{"formula": "MgSc3Ru2(110) surface", "sg": "No. 123", "case": "d_slab = 4.5 Å", "xc": "HSE", "remark": "doubtful: it includes the strain energy of another functional's geometry", "surface formation energy [J m-2]": 1.66}